Calculations on the aqueous reaction of OH⁻ and N(CH3)4⁺ with Si(NH2)(OH)2-NH2 (a model cluster for Si3N4) that breaks the Si–N bond (3 extra explicit H2O, [preassociated etchant] = 1 M, associative mechanism) with r2SCAN-D4/SMD//B3LYP-D4 (remark: this method missed its lab check) yield a ΔG(separated reactants → product complex) at 25 °C of -63.6 kJ/mol.
Calculations on B-N bond hydrolysis of B(NH2)(OH)-NHB(NH2)2 (BN cluster model) in water with H3PO4 assistance (associative pathway, 3 additional explicit waters, etchant concentration 1 mol/L) with ωB97M-V/SMD//B3LYP-D4 (remark: this method missed its lab check) yield a ΔG(separated reactants → product complex) at 25 °C of -56.6 kJ/mol.
Calculations on the aqueous cleavage of the In-N bond of InCl2(H2O)-NH2 (a cluster model of InN) by HF (3 further explicit waters, etchant at 1 mol/L, a path on which the metal first binds the new group) with r2SCAN-D4/SMD//B3LYP-D4 (remark: this method missed its lab check; includes the metal's uptake of water; the metal may hold too few waters) yield a ΔG(separated reactants → product complex) at 25 °C of -24.8 kJ/mol.
Calculations on the aqueous cleavage of the Si-N bond of SiF3-N(SiH3)2 (a cluster model of silicon nitride) by acid hydrolysis with H3O⁺ (1 further explicit water, etchant at 1 mol/L, associative path) with ωB97M-V/SMD//B3LYP-D4 (remark: this method missed its lab check; with so few waters the separated reactants lie too high, so the etchant seems too reactive) yield a ΔG(separated reactants → product complex) at 25 °C of -9.4 kJ/mol.
With LC-ωPBE-D3(BJ)/SMD//B3LYP-D4, we obtain for the breaking of the Zr-O bond by aqueous F⁻ in zirconium silicate modeled as the cluster Zr(OH)3-OSi(OH)3 (3 added explicit waters, c(etchant) = 1 mol/L, via initial addition of the new group to the metal) (remark: this method missed its lab check; includes the metal's uptake of water; the metal may hold too few waters; forms with a further bridge, which can be much lower, were left out) a ΔG(separated reactants → product complex) at 25 °C of -31.6 kJ/mol.
Calculations on the aqueous oxidation of the Ge-Si bond of Ge(OH)-Si at a corner of a ten-atom cage cut from silicon and capped with H, as on a (111) face, with Si elsewhere (a cluster model of SiGe) by H2O2 (3 additional explicit water molecules, 1 M etchant, stepwise oxidation) with ωB97M-V/C-PCM//B3LYP-D4 (remark: this method missed its lab check) yield a ΔG(separated reactants → product complex) at 25 °C of -408.4 kJ/mol.
Calculations on aqueous Ta-O scission with HF as the etching species (TaO(OH)2-OTaO(OH)2 cluster for Ta2O5) (6 added explicit waters, c(etchant) = 1 mol/L, via initial addition of the new group to the metal) with LC-ωPBE-D3(BJ)/SMD//B3LYP-D4 (remark: this method missed its lab check; includes the metal's uptake of water; the metal may hold too few waters; forms with a further bridge, which can be much lower, were left out) yield a ΔG(separated reactants → product complex) at 25 °C of -106.7 kJ/mol.
Calculations on the H3O⁺-promoted hydrolysis of the Si–N bond of the Si3N4 model cluster SiF3-NHSiH3 in water (1 further explicit water, etchant at 1 mol/L, associative path) with DLPNO-CCSD(T)/CBS//B3LYP-D4 plus ωB97M-V/SMD solvation (remark: this method missed its lab check; with so few waters the separated reactants lie too high, so the etchant seems too reactive) yield a ΔG(separated reactants → product complex) at 25 °C of -48.9 kJ/mol.
With PBE0-D3(BJ)/SMD//B3LYP-D4, we obtain for Si-O bond breaking by H2O, with assistance from H2SO4, in the water-solvated SiF3-OSiH3 cluster model of SiO2 (3 extra explicit H2O, [preassociated etchant] = 1 M, associative mechanism) (remark: this method missed its lab check) a ΔG(separated reactants → product complex) at 25 °C of 31.7 kJ/mol.
Calculations on Ga–As bond scission in Ga(OH)2(H2O)-AsH2, a molecular model of GaAs, via acidic hydrolysis with H3O⁺ in water (4 extra explicit H2O, [etchant] = 1 M, hydrolysis pathway) with r2SCAN-D4/SMD//B3LYP-D4 (remark: this method missed its lab check; includes the metal's uptake of water; the metal may hold too few waters) yield a ΔG(separated reactants → product complex) at 25 °C of -8.9 kJ/mol.
Calculations on aqueous Ge-Si scission with HF as the etching species (GeHF2-SiH3 cluster for SiGe) (explicit solvation by 3 extra waters, 1 molar etchant, direct channel, not via an adduct) with ωB97M-V/SMD//B3LYP-D4 (remark: this method missed its lab check) yield a ΔG(separated reactants → product complex) at 25 °C of -3.3 kJ/mol.
Calculations on Si-Si bond cleavage by aqueous OH⁻ at SiH2-SiH2 in the SiH2(SiH2)4 ring cluster model of amorphous silicon (associative pathway, 3 additional explicit waters, etchant concentration 1 mol/L) with ωB97M-V/C-PCM//B3LYP-D4 (remark: this method missed its lab check) yield a ΔG(separated reactants → product complex) at 25 °C of -82.5 kJ/mol.
Calculations on aqueous In-As scission with HCl as the etching species (InCl2(H2O)-AsH2 cluster for InAs) (reactants plus 3 explicit H2O, preformed etchant complex conc. 1 M, incoming group attaches to the metal first) with LC-ωPBE-D3(BJ)/SMD//B3LYP-D4 (remark: this method missed its lab check; includes the metal's uptake of water; the metal may hold too few waters) yield a ΔG(separated reactants → product complex) at 25 °C of -20.0 kJ/mol.
Calculations on the cleavage of the Sc-O bond in Sc(OH)2(H2O)-OSi(OH)3 (a model cluster for Sc silicate) by aqueous HCl (reactants plus 3 explicit H2O, preformed etchant complex conc. 1 M, incoming group attaches to the metal first) with LC-ωPBE-D3(BJ)/SMD//B3LYP-D4 (remark: this method missed its lab check; includes the metal's uptake of water; the metal may hold too few waters; forms with a further bridge, which can be much lower, were left out) yield a ΔG(separated reactants → product complex) at 25 °C of -69.6 kJ/mol.
Calculations on Si–O bond cleavage in SiF3-OSiH3 (a cluster model of SiO2) by HF2⁻ in aqueous solution (associative pathway, 4 additional explicit waters, etchant concentration 1 mol/L) with ωB97M-V/C-PCM//B3LYP-D4 (remark: this method missed its lab check) yield a ΔG(separated reactants → product complex) at 25 °C of -41.1 kJ/mol.